Computed values

r2SCAN meta-GGA predicts that hexagonal AmCu2 in P6/mmm has an electric field gradient (EFG) V_zz at copper nuclei of 4.35 ×10²¹ V/m², a η_Q(Cu) of 0.07, a Cu quadrupolar coupling magnitude of 23.2 MHz and a highest NQR transition frequency for Cu of 11.6 MHz.
r2SCAN meta-GGA gives tetragonal NiAu2Zn4 in I4/mmm an electric field gradient (EFG) V_zz at nickel nuclei of -0.32 ×10²¹ V/m², a η_Q(Ni) of 0.00, a Ni quadrupolar coupling magnitude of 1.26 MHz, a highest NQR transition frequency for Ni of 0.629 MHz, an electric field gradient (EFG) V_zz at zinc nuclei of 5.50 ×10²¹ V/m² and a η_Q(Zn) of 0.35.